Simulation summary

According to PBE+U, triclinic RbCoAs3O9 [No. 1] has a formation energy of -1.71 eV/atom.

According to r2SCAN, monoclinic ordered Hf0.5Zr0.5GeO4 [No. 12] has a formation energy of -2.52 eV/atom.